## orthorhombic Ba₂Co₃S₅ in Cmmm, #65
r²SCAN results
remark: not the ground state
density: 4.222 g/cm³
mean distance to the nearest neighbour: 2.427 Å
lattice constant a: 4.540 Å
lattice constant b: 24.37 Å
lattice constant c: 4.348 Å
mean distance from the Co site to its 4 nearest neighbours: 2.318 Å